Calculated properties

GaInAs2, In recoil, CuAu-ordered zinc blende, PKA bonded to 4 As, 144-atom supercell, 0 K, recoil along [1 0.68 -0.52], 62° from the nearest bond direction, impact parameter 1.3 Å to the As atom 4.7 Å ahead, single trajectory at E_PKA = 10.9 eV; r2SCAN molecular dynamics; kinetic energy of the primary knock-on atom at 75.52 fs 3.52 eV; kinetic energy of the primary knock-on atom at 116.37 fs 1.21 eV; kinetic energy of the primary knock-on atom at 168.87 fs 0.29 eV; kinetic energy of the primary knock-on atom at 251.37 fs 0.14 eV; kinetic energy of the primary knock-on atom at 371.37 fs 0.13 eV; kinetic energy of the primary knock-on atom at 558.87 fs 0.06 eV
AlAs (#216), As recoil, 144-atom simulation box at 0 K, individual trajectory at recoil energy 46.9 eV, 4 bonded Al neighbours, impulse along [-0.08 -1 -0.75] at 33° to the direction towards one of them, As atom 4.0 Å forward along the recoil axis and 0.6 Å off it; r2SCAN molecular dynamics; kinetic energy of the primary knock-on atom at 60.4 fs 2.06 eV; kinetic energy of the primary knock-on atom at 88.87 fs 1.26 eV; kinetic energy of the primary knock-on atom at 134.5 fs 1.73 eV; kinetic energy of the primary knock-on atom at 202.69 fs 0.09 eV; kinetic energy of the primary knock-on atom at 299.7 fs 0.30 eV; kinetic energy of the primary knock-on atom at 451.07 fs 0.24 eV
SiO2, Si recoil, α-quartz structure, PKA coordinated by 4 O, 180-atom supercell, T = 0 K, recoil direction ~3° from [10-10] and 50° from the direction to a bonded neighbor, impact parameter 1.0 Å to the O atom 4.0 Å ahead, single trajectory at a PKA energy of 35.7 eV; r2SCAN molecular dynamics; kinetic energy of the primary knock-on atom at 3.59 fs 30.41 eV; kinetic energy of the primary knock-on atom at 5.07 fs 27.45 eV; kinetic energy of the primary knock-on atom at 7.4 fs 24.63 eV; kinetic energy of the primary knock-on atom at 10.78 fs 22.15 eV; kinetic energy of the primary knock-on atom at 16.22 fs 17.25 eV; kinetic energy of the primary knock-on atom at 24.63 fs 9.26 eV
GaN (#186), N recoil, wurtzite-type, 192-atom supercell at 0 K, one trajectory, recoil atom 4-fold coordinated by Ga, launched with 17.2 eV along [-1 0.57 0.43 0.55], 33° from head-on with a bonding partner, Ga atom 1.6 Å along the launch line and 1.1 Å off it; r2SCAN molecular dynamics; kinetic energy of the primary knock-on atom at 293.11 fs 0.04 eV; kinetic energy of the primary knock-on atom at 440.48 fs 0.02 eV
ZnGaInO4, O recoil, layered Ga/Zn-ordered structure (b < a < c), PKA bonded to 1 Ga and 3 In, 182-atom supercell at 0 K, recoil along [-0.93 1 -0.13], 51° from aiming at a bonded neighbour, passing 0.7 Å from the O atom 3.3 Å ahead, one trajectory after a 20.6 eV recoil; r2SCAN molecular dynamics (remark: may be off, as a trajectory didn't conserve energy well); kinetic energy of the primary knock-on atom at 312.97 fs 0.02 eV; kinetic energy of the primary knock-on atom at 470.46 fs 0.02 eV
Si2N2O, O recoil, Si2N2O-type structure (a > b > c), 2 Si neighbours, 200 atoms, 0 K, knock-on launched ≈3° from one of its bond directions, towards that neighbour, 3° off the nearest bonded-neighbour direction, 84° to the c axis, 0.1 Å impact parameter with the Si atom 1.6 Å ahead, single 51.4 eV recoil; r2SCAN molecular dynamics (remark: the pseudopotentials are a few % off in the closest collision); kinetic energy of the primary knock-on atom at 2.72 fs 26.15 eV; kinetic energy of the primary knock-on atom at 3.69 fs 6.27 eV; kinetic energy of the primary knock-on atom at 5.53 fs 2.83 eV; kinetic energy of the primary knock-on atom at 8.25 fs 6.69 eV; kinetic energy of the primary knock-on atom at 12.44 fs 8.52 eV; kinetic energy of the primary knock-on atom at 18.46 fs 4.62 eV